First-principles data

compound & symmetry & theory & remark & ΔH$_{f}$ [eV/atom] \\
\hline
Co$_{4}$NbZrSi$_{4}$ & #12 & DFT (PBE) & doubtful: it includes the strain energy of another functional's geometry & -0.66 \\
Al$_{5}$GaSb$_{6}$ & #157 & PET-MAD-S 1.6 (machine-learned potential) & - & -0.25 \\